Simulation summary

At the rVV10 level, a neutral Se-on-Te antisite (next to 3 W) in WMoSe2Te2 in Pmm2 (24-atom cell, from the pure elements) shows a defect formation energy of -0.68 eV.
At the r²SCAN+D3(BJ) level, a neutral Sn vacancy in Y4CSn2 in I4/mmm (35-atom cell, from the pure elements) shows a defect formation energy of 4.01 eV.
According to MS0, the neutral In_{Sb} defect (next to 6 In and 2 Sb) in In6AsSb5 in Amm2, no. 38 (24-atom cell, chemical potentials of the pure elements) (remark: doubtful: it includes the strain energy of another functional's geometry) has a defect formation energy of 0.15 eV.
According to SCAN+rVV10, the neutral Se_{S} defect in Y2SSeH2 in P-3m1, no. 164 (54-atom cell, chemical potentials of the pure elements) (remark: doubtful: it includes the strain energy of another functional's geometry) has a defect formation energy of 0.64 eV.
At the r²SCAN level, the neutral V_{Pd} defect in Pt2PdAl in P4/mbm, no. 127 (32-atom cell, chemical potentials of the pure elements) shows a defect formation energy of 1.39 eV.
At the r²SCAN+SOC level, the neutral V_{Pd} defect (site 3 of 4) in MgHf2Pd9 in P4/mmm, no. 123 (24-atom cell, chemical potentials of the pure elements) shows a defect formation energy of 2.07 eV.
According to PET-OMat-S (machine-learned potential), a neutral Cs vacancy in CsNiC2N2Cl in I4/mmm (28-atom cell, from the pure elements) has a defect formation energy of 3.61 eV.
At the GGA-PBEsol level, the neutral V_{Sb} defect in GaAlNSb in Cc, no. 9 (40-atom cell, chemical potentials of the pure elements) shows a defect formation energy of 2.17 eV.